First-principles data

When TiSn2SiO8 [P3m1, #156] (under an applied pressure of 3 GPa) is calculated with DFT-PBEsol, the change in volume is -2.869 %.
When TiSnS3Te [P3m1, #156] (+0.5% (0001) biaxial strain) is calculated with PBE+D3(BJ), the volume is 22.6 Å³ per atom.
We ran DFT (LDA) on Al6PAs3Sb2 [Pmm2, #25] (+2.4% axial strain in the [010] direction) and found that its volume is 24.3 Å³ per atom.
When ε-Bi2O3 is calculated with SevenNet-0+D3(BJ) (machine-learned potential), the energy of formation is -1.29 eV per atom. In the lab, Bi2O3 (P21/c) shows a formation enthalpy of -578.2 kJ/mol (298 K).
When WMoN2 [Pmm2, #25] (-3.6% axial strain in the [001] direction) is calculated with SCAN, the density of states within about 0.2 eV of the Fermi level is 0.485 states/eV per atom and the mean Fermi velocity is 5.920 10⁵ m/s.
We ran PET-OMat-S (machine-learned potential) on In5P3As2 [R3m, #160] and found that its elastic constant C44 is 25.46 GPa, its Poisson's ratio (Hill average) is 0.269, its Vickers hardness (empirical estimate) is 4.384 GPa, its longitudinal speed of sound in a polycrystal is 4.334 km/s, its transverse speed of sound in a polycrystal is 2.435 km/s and its elastic Debye temperature is 266.6 K.
We ran rSCAN on YSc4InN6 [Amm2, #38] (+2.4% (001) biaxial strain) and found that its calculated smallest direct gap is 1.441 eV.
When Ga5P3As2 [R3m, #160] ((0001)-plane biaxial strain: -2.25%, cell clamped out of plane) is calculated with GFN1-xTB (tight binding), the energy relative to the unstrained cell is 12.18 meV/atom and the mean in-plane stress, positive in tension is -3.962 GPa.
When BiTaC2 [P3m1, #156] is calculated with PBE+D3(BJ), the density of states within about 0.2 eV of the Fermi level is 0.368 states/eV per atom.
When YMoPt2 [Amm2, #38] is calculated with SCAN (remark: doubtful: it includes the strain energy of another functional's geometry), the energy of formation is -0.62 eV per atom.
When Ti2I3Br3 [Pm] is calculated with PBE+D3(BJ) (remark: doubtful), the density of states within about 0.2 eV of the Fermi level is 0.629 states/eV per atom and the spin polarisation near the Fermi level is 48.42 %.
When Mo3Nb3Al2C4 [P-3m1, #164] (ε = -1.5% along [11-20], all other strain components zero) is calculated with LAK, the density of states within about 0.4 eV of the Fermi level is 0.473 states/eV per atom, the energy relative to the unstrained cell is 3.865 meV/atom and the uniaxial stress, positive in tension is -6.193 GPa.
We ran AM05 on MoNb4C2N3 [R-3m, #166] (under an applied pressure of 5 GPa) (remark: doubtful: the k-mesh, or the interpolation on it, may be too coarse) and found that its density of states within about 0.2 eV of the Fermi level is 0.494 states/eV per atom.
When Pb2SnTiO6 [Amm2, #38] is calculated with DFT-PBE, the lattice constant a is 7.993 Å, the lattice constant b is 5.805 Å, the lattice constant c is 5.953 Å, the density is 8.139 g/cm³ and the mean distance to the nearest neighbour is 2.039 Å.
We ran DFT-PBE on Cs3YbF6 [Fm-3m] (remark: without LO-TO splitting) and found that its top optical phonon is 455 cm⁻¹.
When MoReS3Se [P3m1, #156] (-3% axial strain in the [1-100] direction) is calculated with PBE+D3(BJ), the volume is 17.2 Å³ per atom.